DFT results

NaCaHSiO4 in P21, Mg substituting for Na, 1 in 4 by PBE (remark: doubtful: it includes the strain energy of another functional's geometry) → substitution energy 2.10 eV
tantalum lead selenide (TaPbSe2) in P-6m2, (11-20) slab, t_film = 5.2 Å by PBE → surface energy 0.78 J/m2
Sn2GeSe6 in C2/m, sheet, 2-layer slab by PBE+D3(BJ) → calculated band gap 0.25 eV
CrTiHfN3 in Imm2 by r²SCAN → net moment 0.38 μB/atom
hafnium zirconium silicide (HfZrSi2), (100) film, around 11 Å in thickness, indices relative to the ordered structure's axes by PBEsol → work function 3.67 eV
GeSiN2O in P21, (100) surface, 14.4 Å film by PBEsol → ionization energy 6.85 eV
lanthanum scandium ruthenium oxide (LaSc2RuO6) in R3, point defect P_O (3-fold site), substitution level 1/24 by PBEsol → lattice constant a 5.487 Å, lattice constant c 14.79 Å, mean distance from the doped site to its 3 nearest neighbours 2.462 Å, change in volume per atom 3.393 %
cubic BaF2 in Fm-3m by PBEsol → calculated widest gap near the Fermi level 6.723 eV, calculated gap between filled and empty levels 6.723 eV; vs experiment: band gap = 11.0 eV (cubic fluorite)
Li3Cl2Br in P3m1, point defect S_Br (site 2 of 2), substitution level 1/8 by HSE06 → calculated widest gap near the Fermi level 4.613 eV, calculated gap between filled and empty levels 0.000 eV, net spin moment of the cell 1 μB, largest spin moment on one atom 0.509 μB
cadmium sulfide (CdS) in P63/mmc by PBE (remark: doubtful: it includes the strain energy of another functional's geometry) → energy of formation -0.44 eV/atom; vs experiment: CdS (P63mc): formation enthalpy = -161.9 kJ/mol (single crystal, 298 K)
indium antimonide (InSb) in Pmmn, (010) slab, t_film = 17.5 Å by PBEsol → density of states within about 0.2 eV of the Fermi level 0.455 states/eV per atom
tantalum niobium nitride (TaNbN2) in Imm2, (100) slab, t_film = 5.9 Å by PBE → work function 4.20 eV
orthorhombic tridymite (SiO2) in C2221, (110) slab, t_film = 13.2 Å by BLYP → electron affinity 4.76 eV; vs experiment: SiO2 (amorphous): electron affinity = 0.9 eV (298 K)
SiGe7 in P-43m by WC (remark: doubtful: it includes the strain energy of another functional's geometry) → energy of mixing from Si and Ge in the Fd-3m structure 7.764 meV/atom
gallium aluminum phosphide (GaAl5P6) in C2/m by LDA (remark: doubtful: it includes the strain energy of another functional's geometry) → energy of formation -0.34 eV/atom
intermetallic CoPtAl2 in P4/mmm, (110) slab, t_film = 8.5 Å by PBE → surface energy 1.39 J/m2
Ga3Al2AsSb4 in Cm by PBEsol → hole mass (harmonic mean over directions) 0.091 m_e, shear modulus (Hill average) 31.98 GPa, Young's modulus (Hill average) 80.51 GPa, Poisson's ratio (Hill average) 0.259, Vickers hardness (empirical estimate) 4.828 GPa
Cd4Hg4SSeTe6 in Pmm2 by HSEsol (remark: doubtful: it includes the strain energy of another functional's geometry) → energy of mixing from Cd8SSeTe6 and Hg8SSeTe6 in the Pmm2 structure 4.921 meV/atom
LuF3 in P-3c1, neutral Lu vacancy, 24-atom cell by PBE → mean outward shift of the defect site's first shell of neighbours 0.154 Å, largest shift of a host atom 0.345 Å
A15 Nb3Al in Pm-3n by PET-MAD-S 1.6 (machine-learned potential) → highest zone-centre vibration of the computed cell 280.3 cm⁻¹
MnZnS2 in Cm, neutral Zn vacancy, 32-atom cell, from the pure elements by PBE → defect formation energy 2.73 eV
nickel cobalt boride (NiCoB2) in P21/m, (001) slab, t_film = 10.7 Å by r²SCAN → calculated band gap 0.00 eV
indium gallium arsenide (In2GaAs3) in Imm2, (100) slab, t_film = 4.3 Å by PBEsol → ionization energy 5.10 eV
indium aluminum nitride (In5AlN6) in P3m1, point defect As_N (site 1 of 6), substitution level 1/18 by SevenNet-l3i5 (machine-learned potential) → substitution energy 1.42 eV